Calculated properties

Experimentally, BN (F-43m) has a zone-centre LO phonon of 1305 cm⁻¹ (cubic, zero-pressure intercept of linear pressure fit, Raman spectroscopy).
Task: estimate the DFT-PBE result for zincblende BN.
Answer: highest zone-centre mode frequency (LO/TO splitting included) 1262 1/cm and ω$_{LO}$(Γ) 1262 1/cm

Task: estimate the HSE06+D3 result for hexagonal Ti$_3$GeC$_2$ (space group P6$_3$/mmc, #194) (remark: the same as without the splitting, since it is a metal in HSE06+D3).
Answer: highest zone-centre mode frequency (LO/TO splitting included) 731 1/cm

Task: estimate the r2SCANh result for Ta$_2$AlC MAX phase (remark: the same as without the splitting, since it is a metal in r²SCANh).
Answer: highest zone-centre mode frequency (LO/TO splitting included) 680 1/cm

Q: What does r2SCAN0 give for 2H-SnS$_2$ (space group P$\bar{3}$m1, #164)?
A: The highest zone-centre mode frequency (LO/TO splitting included) is 374 1/cm.

Q: What does r2SCAN0 give for pyrochlore La$_2$Hf$_2$O$_7$ (space group Fd$\bar{3}$m, #227)?
A: The highest zone-centre mode frequency (LO/TO splitting included) is 777 1/cm.

Q: What does r2SCAN+rVV10, harmonic give for tellurobismuthite (Bi$_2$Te$_3$)?
A: The highest zone-centre mode frequency (LO/TO splitting included) is 146 1/cm.

Task: estimate the HSEsol result for Ti$_2$InC MAX phase (remark: the same as without the splitting, since it is a metal in HSEsol).
Answer: highest zone-centre mode frequency (LO/TO splitting included) 671 1/cm

In experiments on CdS (P63mc), the zone-centre LO phonon is 37.7 meV (wurtzite, 4 K).
Q: What does r2SCANh give for greenockite (CdS)?
A: The highest zone-centre mode frequency (LO/TO splitting included) is 300 1/cm.